We ran MEAM (force field) on Co₇Fe₂Mn₅ in P4/mmm and found that its shear modulus (Hill average) is 45.24 GPa, its Young's modulus (Hill average) is 125.5 GPa, its elastic constant C11 is 198.0 GPa, its elastic constant C12 is 185.0 GPa, its elastic constant C13 is 174.6 GPa and its elastic constant C33 is 210.0 GPa. When Al₃Pd₂ in P6₃/mmc is calculated with HSE, the density of states within about 0.2 eV of the Fermi level is 0.296 states/eV per atom. We ran r²SCAN on TaPd7 in Fm-3m and found that its calculated band gap is 0.00 eV. We ran PET-OMat-S (machine-learned potential) on Al₄In₂N₃P₃ in P3m1 and found that its energy of formation is -0.41 eV per atom. We ran DSH on C₂H₈N₂ in P2₁/c (at 2 GPa) and found that its calculated smallest direct gap is 8.158 eV. We ran TM on Sc₃Y₃C₂ in C2/m (C2/m order with 61% unlike pairs) (remark: doubtful: it includes the strain energy of another functional's geometry) and found that its energy relative to the C2 order is -8.922 meV/atom. We ran OFR2 on C₃H₃BrO₂ in Cmc2₁ (at 3 GPa) and found that its onset of strong absorption (10 per μm) is 2.892 eV, its reflectance at 589 nm is 14.03 %, its refractive index at 589 nm is 2.198, its extinction coefficient at 589 nm is 0.000, its refractive index at 193 nm is 1.522 and its extinction coefficient at 193 nm is 0.531. We ran HSE on CdAg₂SiSe₃Te in Cm and found that its mean electron mass is 0.13 electron masses. We ran rev-vdW-DF2 on PdLi₂Br₆ in R3̄ and found that its density is 4.501 g/cm³, its mean distance to the nearest neighbour is 2.544 Å, its lattice constant a is 6.532 Å, its lattice constant c is 17.96 Å and its mean distance from the Li site to its 6 nearest neighbours is 2.685 Å. We ran HSE on Pb₄SeS₃ in Cmmm and found that its calculated smallest direct gap is 0.809 eV. We ran HSE on FeLaC₂ in Cc (on the lattice of CeFeC2) and found that its net moment is 0.36 μB per atom. We ran PET-MAD-S 1.6+D3(BJ) (machine-learned potential) on Ga₂Zn₂S₂Se₃ in P3̄m1 and found that its lowest optical phonon at the zone centre (negative if imaginary) is -54.75 cm⁻¹.